Simulation summary

We ran DFT-r2SCAN on LiAg3TiSe2S2 in Cmm2, No. 35 (remark: doubtful: the cell and its end members may not have kept one structure) and found that its energy of mixing from LiAg3TiSe4 and LiAg3TiS4 in the P-43m structure is -0.847 meV/atom.